Calculated properties

formula & symmetry & system & method & remark & result & experimental value \\
\hline
K$_2$B$_2$MnO$_6$ & No. 166 & - & r²SCAN & - & net magnetic moment 0.0 μB per atom & - \\
YCd3 & Fm-3m & at 2 GPa & r²SCAN & - & calculated band gap 0.0 eV & - \\
ordered In$_{0.5}$Al$_{0.5}$P$_{0.5}$As$_{0.5}$ & No. 156 & -0.5% equibiaxial strain in (0001) & GGA-PBEsol & - & lowest optical phonon at the zone centre (negative if imaginary) 56.66 cm⁻¹ & - \\
chromium(III) iodide (CrI$_3$) & No. 148 & - & rVV10 & - & net magnetic moment 0.8 μB per atom & saturation moment per atom 0.775 μB (BiI3 type) \\
Cd3Hg2Zn2Te7 & R3m & +1.5% biaxial strain in the (0001) plane & PW91 & - & volume 34 Å³ per atom & - \\
Co$_3$Ni$_2$Si$_{10}$ & No. 12 & uniaxial strain ε = -1% along [100] & LDA & - & volume 12 Å³ per atom & - \\
tin carbide (SnC) & No. 194 & - & LDA & doubtful: the gap is so narrow that the bands may be crossed or inverted & calculated smallest direct gap 1.122 eV & - \\
AuLiTe4 & P2/c & - & GGA-PBE & - & formation energy -0.3 eV per atom & - \\
ZrMoN$_2$ & No. 123 & - & GGA-PBEsol & - & density of states within about 0.2 eV of the Fermi level 0.629 states/eV per atom; mean Fermi velocity 5.071 10⁵ m/s & - \\
KNiPS4 & P42/mnm & +3% biaxial strain in the (001) plane, other dimensions held & GGA-PBE & - & calculated band gap 0.8 eV & - \\
ordered Cd$_{0.5}$Zn$_{0.5}$Se & No. 115 & - & PET-OMAD-S (machine-learned potential) & - & lowest optical phonon at the zone centre (negative if imaginary) 54.47 cm⁻¹ & - \\
Sn2SSe & Cm & - & r²SCAN & doubtful: it includes the strain energy of another functional's geometry & formation energy -0.5 eV per atom & - \\
B$_2$NP & No. 25 & - & LDA & doubtful & hole mass (harmonic mean over directions) 0.472 m_e & - \\
GeHf$_2$O$_6$ & No. 21 & at 2 gigapascals & GGA-PBEsol & - & lattice constant a 5.933 Å; lattice constant b 9.954 Å; lattice constant c 6.448 Å; density 4.584 g/cm³; mean distance to the nearest neighbour 1.816 Å; shortest distance from O to its first shell of neighbours 1.733 Å & - \\
SnCdS2 & Cm & - & PBE+D3(BJ) & without LO-TO splitting & highest zone-center phonon frequency 276 cm⁻¹ & - \\
Mn$_3$Ni & No. 221 & - & PET-OMat-S (machine-learned potential) & - & lowest optical phonon at the zone centre (negative if imaginary) 172.8 cm⁻¹ & - \\